DFT results

When LiTl2Os3O12 (space group R-3m) is calculated with r²SCAN, the energy of formation is -1.10 eV per atom.
When F4 Mo1 Na1 (space group P21/c) is calculated with r2SCAN+U, the energy of formation is -2.89 eV per atom.
When Pt7 Ta1 (space group C2/m) is calculated with r²SCAN, the energy of formation is -0.44 eV per atom.
We ran r²SCAN on Bi1 O6 Pu1 Sr2 (space group C2/m) and found that its energy of formation is -2.68 eV per atom.
We ran r²SCAN on Mg2InGa4 (space group P1) and found that its energy of formation is -0.04 eV per atom.
When Ga3 Sn1 Y2 (space group Pmm2) is calculated with r²SCAN, the energy of formation is -0.67 eV per atom.
When Br1 Cu3 F4 (space group P-1) is calculated with r2SCAN+U, the energy of formation is -1.45 eV per atom.
When Ac1 Br6 Li2 Rb1 (space group R-3) is calculated with r2SCAN+rVV10, the energy of formation is -1.97 eV per atom.
When Ba6 N3 Te1 (space group P21/m) is calculated with r2SCAN+rVV10, the energy of formation is -0.92 eV per atom.
We ran r²SCAN on Cr1 Na2 Se4 Ti1 (space group P2/m) and found that its energy of formation is -1.24 eV per atom.
We ran r2SCAN+U on Sr6Cr2RuO12 (space group P-1) and found that its energy of formation is -2.71 eV per atom.
We ran r²SCAN on Ge1 Ni2 Pt8 (space group C2/m) and found that its energy of formation is -0.11 eV per atom.
When Br3 Cu2 (space group Imm2) is calculated with r2SCAN+rVV10, the energy of formation is -0.39 eV per atom.
We ran r2SCAN+rVV10 on MgSb4Se7 (space group C2/m) and found that its energy of formation is -0.47 eV per atom.
When C5H11F3N2 (space group P-1) is calculated with r2SCAN+rVV10, the energy of formation is -0.57 eV per atom.
When O6 Sc4 Sr1 (space group Cmcm) is calculated with r²SCAN, the energy of formation is -3.43 eV per atom.
When PF5 (space group I4/m) is calculated with r2SCAN+rVV10, the energy of formation is -2.70 eV per atom.
When Al1 Ca3 P3 (space group P21/c) is calculated with r²SCAN, the energy of formation is -1.26 eV per atom.
We ran r²SCAN on Ga1 Sc4 Te3 (space group P2/c) and found that its energy of formation is -1.17 eV per atom.
We ran r²SCAN on ordered Ba0.5Ca0.5Rh2 (space group F-43m) and found that its energy of formation is -0.24 eV per atom.
We ran r²SCAN on Ag1 In1 Sc2 (space group P4/mmm) and found that its energy of formation is -0.41 eV per atom.
We ran r²SCAN on La3 P4 Pd7 (space group C2/m) and found that its energy of formation is -1.06 eV per atom.
When Be1 Zr1 (space group Cmcm) is calculated with r²SCAN, the energy of formation is -0.09 eV per atom.
When F11 Li6 O1 V2 (space group P1) is calculated with r2SCAN+U, the energy of formation is -3.12 eV per atom.
When Ge3 Pb1 S4 (space group Pm) is calculated with r2SCAN+rVV10, the energy of formation is -0.36 eV per atom.
We ran r2SCAN+rVV10 on Ag3 Br2 Cl6 Re1 (space group C2/m) and found that its energy of formation is -0.70 eV per atom.
We ran r2SCAN+U on Ca2 Nb1 Ni1 O6 (space group P21/m) and found that its energy of formation is -2.71 eV per atom.
We ran r2SCAN+rVV10 on Cr1 S4 Te1 (space group P2/m) and found that its energy of formation is -0.39 eV per atom.
We ran r2SCAN+rVV10 on Cs2 Sc2 Te6 U1 (space group C2/m) and found that its energy of formation is -1.36 eV per atom.
When Zr3TlIn2 (space group P4/mmm) is calculated with r²SCAN, the energy of formation is -0.34 eV per atom.
We ran r2SCAN+rVV10 on As2 Pd1 Se6 Tl2 (space group P-3) and found that its energy of formation is -0.28 eV per atom.
We ran r²SCAN on Al3 Au4 Cu2 (space group C2/c) and found that its energy of formation is -0.26 eV per atom.